Computed values

## PdAl2, (110)-oriented slab, about 15 Å thick, with Cd for the outermost Al
HSE results
theoretical energy band gap: 0.00 eV

## NbTi2Sn2S10 (C2/m), sheet, 2 layers
MVS results
theoretical energy band gap: 0.00 eV